Computed values

1. AlCl3 adsorbed on Al/Ir-terminated IrAl(110) precovered with 15.6 Ir per nm², 1.02 nm² cell: optB88-vdW//rev-vdW-DF2 (remark: the same calculation in rev-vdW-DF2 missed its lab check on clean surfaces; an adsorbed state may be short-lived) binding energy to the surface (negative if bound) -2.23 eV, ΔE_ads relative to the clean surface (positive = weaker adsorption) -0.15 eV
2. ZnEt2 adsorbed on GaN(10-10), with one NH2 on each top Ga and one H on each top N, molecular adsorption, coverage 1.01 nm⁻²: RPBE-D3//r2SCAN+rVV10 (remark: not checked against measurements) ΔE_ads (negative means binding) -0.72 eV
3. SiH₄ on Cl-precovered (5.7 nm⁻²) Ni-terminated δ-Ni₂Si(100), b<a<c, periodic surface cell of 1.05 square nanometres: r2SCAN+rVV10//rev-vdW-DF2 (remark: the same calculation in rev-vdW-DF2 missed its lab check on clean surfaces) binding energy to the surface (negative if bound) -1.74 eV, ΔE_ads relative to the clean surface (positive = weaker adsorption) 0.26 eV
4. Si3H8 adsorbed on Si-terminated TaSi2(10-12) precovered with 11.8 Si per nm², 1.53 nm² cell: rev-vdW-DF2 (remark: this method missed its lab check on clean surfaces) binding energy to the surface (negative if bound) -0.66 eV
5. InMe3 adsorbed on fluorinated hexagonal La2O3(0001), with 15.0 F per nm², molecular adsorption, coverage 0.83 nm⁻²: HSE06-D3//r2SCAN+rVV10 (remark: not checked against measurements; one of several forms of this termination; the surface is metastable, as it has a lower form) ΔE_ads (negative means binding) -1.13 eV
6. O3 adsorbed on Ru(0001) precovered with 1.9 chd per nm², 1.59 nm² cell, chd: 1,3-cyclohexadiene: optB88-vdW//rev-vdW-DF2 (remark: the same calculation in rev-vdW-DF2 missed its lab check on clean surfaces; includes a transfer of charge that depends on the cell, and is probably overstated; an adsorbed state may be short-lived; only a state on top of the layer, and a chemisorbed one may have been missed; it may split as it lands) binding energy to the surface (negative if bound) -1.32 eV
7. Ni(CH2CHCH2)2 adsorbed on Ni/Si-terminated NiSi(111) precovered with 5.2 Cl per nm², 1.16 nm² cell: optB88-vdW//rev-vdW-DF2 (remark: the same calculation in rev-vdW-DF2 missed its lab check on clean surfaces; the layer rearranges into a higher form than its reference, and a lower one may exist; the search may have missed a lower arrangement of the layer) binding energy to the surface (negative if bound) -1.70 eV
8. Pt(111) with adsorbed ZnF₂: RPBE//rev-vdW-DF2 (remark: the same calculation in rev-vdW-DF2 missed its lab check) binding energy to the surface (negative if bound) -0.42 eV, formation energy w.r.t. Zn(s) + HF(g) + H₂(g) -0.26 eV
9. AlClF₂ on Al-terminated Ni₂Al₃(101̄1): optB88-vdW//rev-vdW-DF2 (remark: the same calculation in rev-vdW-DF2 missed its lab check) binding energy to the surface (negative if bound) -2.69 eV, reaction energy to form it from solid aluminum and gaseous HCl, HF and H₂ -6.50 eV
10. NbBr5 adsorbed on Si-terminated NbSi2(10-12) precovered with 7.8 Cl per nm², 1.53 nm² cell: optB88-vdW//rev-vdW-DF2 (remark: the same calculation in rev-vdW-DF2 missed its lab check on clean surfaces; the surface itself rearranges; an adsorbed state may be short-lived; the layer has a lower arrangement that the search missed) binding energy to the surface (negative if bound) -0.68 eV
11. SiH2(NEt2)2 adsorbed on Ge(100)-(2×1), with one Cl on each dimer atom, molecular adsorption, coverage 0.39 nm⁻²: ωB97M-V//r2SCAN+rVV10 (remark: not checked against measurements) ΔE_ads (negative means binding) -0.54 eV
12. SiH3N(CH3)2 adsorbed on Si-terminated CoSi2(111) precovered with 1.8 PF3 per nm², 1.12 nm² cell: optB88-vdW//rev-vdW-DF2 (remark: the same calculation in rev-vdW-DF2 missed its lab check on clean surfaces) binding energy to the surface (negative if bound) -0.97 eV, ΔE_ads relative to the clean surface (positive = weaker adsorption) 0.07 eV
13. NO adsorbed on a (110) molybdenum surface already carrying 2.3 ethylcyclopentadienyl ligands per square nanometer, periodic surface cell of 1.75 square nanometres: RPBE//rev-vdW-DF2 (remark: the same calculation in rev-vdW-DF2 missed its lab check on clean surfaces) binding energy to the surface (negative if bound) -2.74 eV
14. SiH₂I₂* on Mo₃Si(110) (Si-terminated) with 7.4 Br per nm² pre-adsorbed, periodic surface cell of 1.35 square nanometres: r2SCAN+rVV10//rev-vdW-DF2 (remark: the same calculation in rev-vdW-DF2 missed its lab check on clean surfaces) binding energy to the surface (negative if bound) -0.45 eV
15. SiH3(NMe2) adsorbed on hydroxylated MgO(111), with 13.1 bridging OH per nm², molecular adsorption, coverage 1.09 nm⁻²: ωB97M-V//r2SCAN+rVV10 (remark: not checked against measurements) ΔE_ads (negative means binding) -0.47 eV
16. acetic acid adsorbed on bare NiO(100), coverage 0.73 per nm², intact: RPBE-D3//r2SCAN+rVV10 (remark: not checked against measurements; no Hubbard U; at best metastable, as a reacted form is lower in r2SCAN+rVV10) ΔE_ads (negative means binding) -0.98 eV